GGA-PBEsol gives B2 MnNi (Pm-3m) a density of states within about 0.2 eV of the Fermi level of 0.778 states/eV per atom, a spin polarisation near the Fermi level of -65.11 % and a largest spin moment on one atom of 3.419 μB. LDA+SOC gives CuAu-type BiNa a density of states within about 0.2 eV of the Fermi level of 0.316 states/eV per atom and a mean Fermi velocity of 9.235 10⁵ m/s. LDA predicts that rock-salt HfN (Fm-3m) (at 5 GPa) has a density of states within about 0.2 eV of the Fermi level of 0.289 states/eV per atom and a mean Fermi velocity of 11.36 10⁵ m/s. GGA-PBE predicts that NiFe<sub>3</sub>B<sub>2</sub> (Fmm2) (sheared by +1.2% between the [100] and [010] axes) has a density of states within about 0.2 eV of the Fermi level of 0.586 states/eV per atom, a spin polarisation near the Fermi level of -13.26 % and a largest spin moment on one atom of 2.165 μB. WC gives C54 TiSi2 (Fddd) a density of states within about 0.2 eV of the Fermi level of 0.364 states/eV per atom. GGA-PBE predicts that Sc2MnAlO6 (P4/mmm) (at 8 GPa) has a density of states within about 0.2 eV of the Fermi level of 0.320 states/eV per atom, a spin polarisation near the Fermi level of -56.76 % and a largest spin moment on one atom of 2.227 μB. GGA-PBEsol gives Pt<sub>2</sub>CoHfSi<sub>4</sub> (Pm) a density of states within about 0.2 eV of the Fermi level of 0.428 states/eV per atom. GGA-PBEsol predicts that PdPtGeSi (Pm) (+3% biaxial strain parallel to (010)) has a density of states within about 0.2 eV of the Fermi level of 0.271 states/eV per atom, an energy relative to the unstrained cell of 11.54 meV/atom and a mean in-plane stress, positive in tension of 3.523 GPa. vdW-DF-C09 predicts that FeNi2O3 (P-3m1) (-0.8% biaxial strain in the (10-10) plane) (remark: not the ground state) has a density of states within about 0.2 eV of the Fermi level of 1.040 states/eV per atom, a spin polarisation near the Fermi level of -37.09 %, a largest spin moment on one atom of 3.520 μB, an energy relative to the unstrained cell of 0.715 meV/atom and a mean in-plane stress, positive in tension of -1.457 GPa. GGA-PBEsol gives Ru<sub>2</sub>NbTi (Fm-3m) (remark: doubtful) a density of states within about 0.2 eV of the Fermi level of 0.844 states/eV per atom. r²SCAN gives MnCdTe<sub>2</sub> (P4/mmm) (remark: not the ground state) a density of states within about 0.2 eV of the Fermi level of 0.207 states/eV per atom, a mean Fermi velocity of 5.514 10⁵ m/s, a spin polarisation near the Fermi level of 78.71 % and a largest spin moment on one atom of 4.379 μB. SCAN gives SnGa<sub>2</sub>CdO<sub>6</sub> (P-6m2) a density of states within about 0.2 eV of the Fermi level of 0.097 states/eV per atom. LAK predicts that Ta3Al5 (Pmmm) has a density of states within about 0.2 eV of the Fermi level of 0.429 states/eV per atom. rSCAN predicts that fluorite IrO<sub>2</sub> has a density of states within about 0.2 eV of the Fermi level of 0.448 states/eV per atom and a mean Fermi velocity of 4.713 10⁵ m/s. r²SCAN gives NiPt<sub>5</sub>Ge<sub>3</sub>Si (Amm2) (sheared by +2.25% between the [010] and [100] axes) a density of states within about 0.2 eV of the Fermi level of 0.392 states/eV per atom, an energy relative to the unstrained cell of 1.436 meV/atom and a shear stress of 1.324 GPa. PBE+D3(BJ) predicts that Sn<sub>2</sub>S<sub>2</sub>SeTe (P3m1) has a density of states within about 0.2 eV of the Fermi level of 0.498 states/eV per atom. GGA-PBE predicts that Nb<sub>4</sub>CN<sub>2</sub> (I4/mmm) (-0.75% biaxial strain parallel to (001)) has a density of states within about 0.2 eV of the Fermi level of 0.474 states/eV per atom, an energy relative to the unstrained cell of 2.873 meV/atom and a mean in-plane stress, positive in tension of -4.809 GPa. BLYP predicts that a nanosheet of SnReS<sub>4</sub> has a density of states within about 0.2 eV of the Fermi level of 0.854 states/eV per atom. LDA gives AlCu<sub>3</sub> (P4/mmm) a density of states within about 0.2 eV of the Fermi level of 0.291 states/eV per atom and a mean Fermi velocity of 10.97 10⁵ m/s. revPBE gives InNiAu (P6<sub>3</sub>/mmc) a density of states within about 0.2 eV of the Fermi level of 0.456 states/eV per atom. GGA-PBEsol gives Au<sub>2</sub>CoRh (C2/m) a density of states within about 0.2 eV of the Fermi level of 1.248 states/eV per atom, a mean Fermi velocity of 2.797 10⁵ m/s, a spin polarisation near the Fermi level of -60.26 % and a largest spin moment on one atom of 1.917 μB. SCAN predicts that Cr<sub>2</sub>CN (P-6m2) has a density of states within about 0.2 eV of the Fermi level of 0.461 states/eV per atom. LDA gives VTi<sub>2</sub>S<sub>2</sub>Se<sub>4</sub> (P3m1) (under uniaxial strain of +1.5% in the [1-100] direction, other dimensions fixed) a density of states within about 0.2 eV of the Fermi level of 0.397 states/eV per atom, a spin polarisation near the Fermi level of 15.20 % and a largest spin moment on one atom of 0.925 μB. GGA-PBEsol gives Fe3MnPtNi (P4mm) (remark: doubtful) a density of states within about 0.2 eV of the Fermi level of 0.886 states/eV per atom, a spin polarisation near the Fermi level of -2.84 % and a largest spin moment on one atom of 2.621 μB.